First-principles data

Task: estimate the r²SCAN result for Cd substituting for Zn (site 2 of 2) in Cu13Zn3 (space group P-6m2) (1 in 9).
Answer: N(E) within ~0.4 eV of E_F 0.273 states/eV per atom

Q: What does HSE06 give for the (110) surface of BaCa2Mg (space group #123) (film 8.3 angstroms in thickness) (remark: doubtful: it includes the strain energy of another functional's geometry)?
A: The surface energy is 0.4 J m⁻².

Task: estimate the r2SCAN+D4 result for Cu substituting for Cd (site 4 of 5) in Cd5HgSe6 (space group Cm) (1 in 15) (remark: doubtful).
Answer: net spin magnetisation per cell 0.250 μB and maximum local spin moment 0.093 μB

Q: What does LDA give for Ga substituting for In (site 1 of 6) in AgIn6Au5Sn3 (space group P1) (1 in 12) (remark: doubtful: it includes the strain energy of another functional's geometry)?
A: The substitution energy is 0.2 eV.

Experiment gives bulk Ag2GeTe3 (phase not stated) a band gap of 0.25 eV (electrical).
Q: What does HISS give for the (110) surface of Ag2GeTe3 (space group #36) (film 6.6 angstroms in thickness)?
A: The calculated band gap E_g is 1.8 eV.

Q: What does r2SCAN+D3(BJ) give for Sb4As2TeS3 (space group #8)?
A: The mass per unit volume is 5.489 g cm⁻³, the avg. NN distance r_NN is 2.514 Å, the a-axis lattice constant is 11.06 Å, the b lattice parameter is 4.014 Å, the c-axis lattice parameter is 12.79 Å and the β angle of the conventional unit cell is 113.4 °.

Task: estimate the r²SCAN result for Y4Ag3Zn (space group #123).
Answer: ΔE_f -0.4 eV per atom

Q: What does PBEsol give for TiRhCoZn (space group F-43m)?
A: The single-crystal elastic constant C44 is 107.6 GPa, the Poisson's ratio (Hill) is 0.312, the longitudinal sound velocity v_l (polycrystalline) is 6.044 km s⁻¹, the v_t (polycrystal) is 3.157 km s⁻¹ and the elastic Debye temperature θ_D is 450.4 K.

Task: estimate the PBEsol result for the (010) surface of GaAl3BAs5 (space group #44) (film 7.7 angstroms in thickness).
Answer: calculated band gap E_g 0.3 eV

Task: estimate the HSE06 result for a Pd_Zn center in Ti2ZnN MAX phase (1/8 substitution).
Answer: N(E) within ~0.4 eV of E_F 0.358 states/eV per atom

Q: What does r²SCAN give for the (100) surface of BaSr2RhO5 (space group #71) (film 5.7 angstroms in thickness)?
A: The calculated band gap E_g is 0.0 eV.

Q: What does r²SCAN give for the (001) surface of SnGe2 (space group Imma) (9.0 Å film, hydrogen-capped)?
A: The calculated band gap E_g is 0.5 eV.

Q: What does HSE06 give for B3InSb3As (space group #25)?
A: The N(E) within ~0.4 eV of E_F is 0.083 states/eV per atom.

Task: estimate the r²SCAN result for a neutral He_i center in RbAgSiF6 (space group #149) (27-atom host supercell, chemical potentials taken from the elemental phases).
Answer: E_form 0.0 eV

Task: estimate the r²SCAN result for a neutral Mo_Ta center (site 3 of 4) in Ta5MoN6 (space group #174) (36-atom host supercell, chemical potentials taken from the elemental phases).
Answer: E_form 2.5 eV

Q: What does PBEsol give for the (110) surface of Nb5In (space group #123) (film 7.2 angstroms in thickness)?
A: The N(E) within ~0.2 eV of E_F is 1.361 states/eV per atom.